Crystal	Symmetry	System	Method	Remark	Result
BaCa2Mg2In2	R-3m, no. 166	substitutional tin impurity at the indium site, substitution level 1/8	r2SCAN meta-GGA	-	substitutional energy -0.71 eV
BaRuAs	P4/nmm, no. 129	-	r2SCAN meta-GGA	-	unit-cell edge length a 4.200 Å; lattice constant c 9.932 Å; volumetric mass density 5.939 g/cm3; mean nearest-neighbour distance 2.748 Å; mean As–neighbor distance (4 nearest neighbors) 2.439 Å
TaCu2	P6/mmm, no. 191	-	DFT (PBEsol)	without LO-TO splitting	highest phonon wavenumber at q = 0 (without LO–TO splitting) 261 1/cm
Zn2SnGeO6	R3, no. 146	substitutional indium impurity at the zinc site (site 2 of 2), substitution level 1/8	DFT (PBEsol)	doubtful	substitutional energy 0.72 eV
eulytine (bismuth orthosilicate)	-	substitutional tungsten impurity at the bismuth site, substitution level 1/8	HSE06 hybrid DFT	-	calculated E_LUMO − E_HOMO 2.843 eV; net spin magnetisation per cell 3 μB
PbMnBr4	P2/m, no. 10	isolated sheet, 3 monolayers	DFT-LDA	-	magnetic moment 0.83 μB per atom
Au4Cu2Zn3	C2/m, no. 12	-	PET-OMAD-S (machine-learned potential)	-	atomic volume 14.6 A^3/atom
ordered Hf0.6Zr0.4Se2	C2/m, no. 12	isolated sheet, layer count 1	rev-vdW-DF2	doubtful: it includes the strain energy of another functional's geometry	ΔEf -1.30 eV per atom
GaAlNP	Pmc2_1, no. 26	substitutional sulfur impurity at the nitrogen site, substitution level 1/8	r²SCAN+D4	-	substitutional energy 0.60 eV
Ti6NbMoC4	R3m, no. 160	neutral hydrogen interstitial, 24-site supercell, all Δμ = 0 relative to the elemental phases	r2SCAN meta-GGA	-	formation energy -0.84 eV
Sr2CdSb2(100) surface	Cmc2_1, no. 36	4.7 Å thick film	HISS	-	ionization potential (IP) 4.29 eV
TaPd	P4/nmm, no. 129	substitutional molybdenum impurity at the tantalum site, substitution level 1/16	MS1	-	average DOS within approximately ±0.4 eV of the Fermi level 0.611 states/eV per atom